Computed values

Au7AgIn2Sn2 (space group C2/m), Sb dopant on a Sn site (SbSn), on 1 of 4 sublattice sites
functional: r²SCAN
remark: doubtful
density of states N(E) averaged over approximately E_F ± 0.4 eV: 0.338 states/eV per atom

BaPd2AsSb (space group Fmmm)
functional: MS-PBEl
density of states N(E) averaged over approximately E_F ± 0.4 eV: 0.409 states/eV per atom

Au5SiSb (space group P4/mmm), Pt dopant on an Au site (PtAu) (12-fold site), on 1 of 20 sublattice sites
functional: LDA
density of states N(E) averaged over approximately E_F ± 0.4 eV: 0.284 states/eV per atom

Sr3TaGa2O9 (space group P-3m1)
functional: MS1
density of states N(E) averaged over approximately E_F ± 0.4 eV: 0.448 states/eV per atom

Fe7Co5Pd2 (space group P4/mmm), Ir substituting for Co (13-fold site), 20% Ir
functional: GGA-PBEsol
density of states N(E) averaged over approximately E_F ± 0.4 eV: 0.937 states/eV per atom
spin polarization near the Fermi level: -42.79 %
total spin magnetic moment of the cell: 26.94 Bohr magnetons
max. atomic spin moment m_s: 2.868 Bohr magnetons

La2Ir3PdSi4 (space group P-4m2)
functional: r²SCAN
density of states N(E) averaged over approximately E_F ± 0.4 eV: 0.565 states/eV per atom

L12 NbRu3 (space group Pm-3m), Pt substituting for Ru, 1 in 24
functional: GGA-PBEsol
density of states N(E) averaged over approximately E_F ± 0.4 eV: 1.038 states/eV per atom

Ti2AgAl3 (space group Amm2), neutral Al vacancy (VAl) (site 3 of 3), cell size N_atoms = 36
functional: r²SCAN
density of states N(E) averaged over approximately E_F ± 0.4 eV: 0.550 states/eV per atom
spin polarization near the Fermi level: -5.48 %
total spin magnetic moment of the cell: 5.336 Bohr magnetons
max. atomic spin moment m_s: 0.790 Bohr magnetons

NbW3 (space group P42/mmc), Ti dopant on a Nb site (TiNb), on 1 of 8 sublattice sites
functional: r²SCAN
density of states N(E) averaged over approximately E_F ± 0.4 eV: 0.652 states/eV per atom

Co2AlSi2 (space group P-3m1), Cu substituting for Co, 1 in 12
functional: HSEsol
density of states N(E) averaged over approximately E_F ± 0.4 eV: 0.185 states/eV per atom

Ta3NbC2N2 (space group P-6m2), neutral Ta antisite on the Nb site (TaNb), cell size N_atoms = 32
functional: r²SCAN+SOC
density of states N(E) averaged over approximately E_F ± 0.4 eV: 0.492 states/eV per atom

Ti4AgIn3 (space group Fmmm), Zn substituting for In (next to 4 Ag and 8 Ti), 1 in 12
functional: HISS
density of states N(E) averaged over approximately E_F ± 0.4 eV: 0.627 states/eV per atom

Ti2Ta5Nb (space group I4/mmm), neutral Ta-on-Ti antisite, 32-atom cell
functional: r²SCAN+SOC
density of states N(E) averaged over approximately E_F ± 0.4 eV: 1.416 states/eV per atom

AgZn7Ga4 (space group P-3m1), Mg dopant on an Ag site (MgAg), on 1 of 4 sublattice sites
functional: GGA-PBEsol
density of states N(E) averaged over approximately E_F ± 0.4 eV: 0.273 states/eV per atom

TaNb2W4Mo (space group Pmmm)
functional: GGA-PBEsol
density of states N(E) averaged over approximately E_F ± 0.4 eV: 0.520 states/eV per atom

TaPdCu4 (space group F-43m), neutral Pd antisite on the Ta site (PdTa), cell size N_atoms = 24
functional: HSE
density of states N(E) averaged over approximately E_F ± 0.4 eV: 0.319 states/eV per atom

LuPt5As (space group P4/mmm)
functional: MVS
density of states N(E) averaged over approximately E_F ± 0.4 eV: 0.223 states/eV per atom

Nb2V5Mo5 (space group C2/m), neutral Mo antisite on the Nb site (Mo_Nb), cell size N_atoms = 36
functional: r²SCAN+SOC
density of states N(E) averaged over approximately E_F ± 0.4 eV: 0.865 states/eV per atom

B2 rhodium aluminide (space group Pm-3m), Ru dopant on an Al site (RuAl), 3.12% Ru doping
functional: GGA-PBEsol
density of states N(E) averaged over approximately E_F ± 0.4 eV: 0.397 states/eV per atom

Ru2CoNi3Al6 (space group P3m1), neutral Co vacancy (VCo), cell size N_atoms = 48
functional: optB86b-vdW
density of states N(E) averaged over approximately E_F ± 0.4 eV: 0.481 states/eV per atom

Sc4Ir3Ag (space group P4/mmm)
functional: OFR2
remark: doubtful
density of states N(E) averaged over approximately E_F ± 0.4 eV: 0.453 states/eV per atom

bcc gold, substitutional Ca dopant (CaAu), on 1 of 32 sublattice sites
functional: SOGGA
density of states N(E) averaged over approximately E_F ± 0.4 eV: 0.284 states/eV per atom

TaNb2Ge6 (space group C222), Hf dopant on a Ta site (HfTa), on 1 of 4 sublattice sites
functional: optPBE-vdW
density of states N(E) averaged over approximately E_F ± 0.4 eV: 0.339 states/eV per atom

La2Rh4Ga3Al (space group P-4m2), neutral Rh antisite on the Ga site (RhGa) (5-fold site), cell size N_atoms = 30
functional: GGA-PBEsol
density of states N(E) averaged over approximately E_F ± 0.4 eV: 0.559 states/eV per atom

Zr5Zn2Sn (space group Fmmm), neutral Zr vacancy (VZr) (11-fold site), cell size N_atoms = 32
functional: BEEF-vdW
density of states N(E) averaged over approximately E_F ± 0.4 eV: 1.258 states/eV per atom

Bi3Se3O (space group P63/m), H dopant on an O site (HO), on 1 of 4 sublattice sites
functional: HSE
remark: doubtful
density of states N(E) averaged over approximately E_F ± 0.4 eV: 0.335 states/eV per atom

HfTiAl2 (space group P4/mmm), neutral Al antisite on the Ti site (AlTi), cell size N_atoms = 32
functional: r²SCAN+SOC
density of states N(E) averaged over approximately E_F ± 0.4 eV: 0.679 states/eV per atom

Ru2NiCu (space group P2/m), neutral Cu vacancy, 32-atom cell
functional: r²SCAN
density of states N(E) averaged over approximately E_F ± 0.4 eV: 1.248 states/eV per atom

Zr2Ti4NbN7 (space group R-3m), Sn substituting for Ti (site 2 of 2), 8.33% Sn
functional: r²SCAN+SOC
density of states N(E) averaged over approximately E_F ± 0.4 eV: 0.397 states/eV per atom

CaPd2GeSi (space group I4mm), Sn substituting for Si, 1 in 5
functional: r²SCAN
density of states N(E) averaged over approximately E_F ± 0.4 eV: 0.479 states/eV per atom

V9Se8 (space group P1), Bi dopant on a Se site (Bi_Se) (site 2 of 8), on 1 of 16 sublattice sites
functional: AM05
density of states N(E) averaged over approximately E_F ± 0.4 eV: 0.707 states/eV per atom

Mg2YSnN (space group P4/mmm), neutral Mg antisite on the Sn site (MgSn), cell size N_atoms = 30
functional: r²SCAN
density of states N(E) averaged over approximately E_F ± 0.4 eV: 0.162 states/eV per atom